Simulation summary

Formula, Symmetry, Case, Functional, ΔE vs. the undeformed cell [meV per atom], "Average in-plane normal stress (+ tensile, − compressive) [GPa]"
AgAl10CuNb2Ta2, "I4/mmm, #139", "under biaxial strain of +3% in the (001) plane, other dimensions fixed", PET-MAD-S 1.6 (machine-learned potential), 28.18, 9.014
Fe7Ni, Im-3m, -1.6% biaxial strain in the (111) plane, EAM (force field), 8.200, -7.315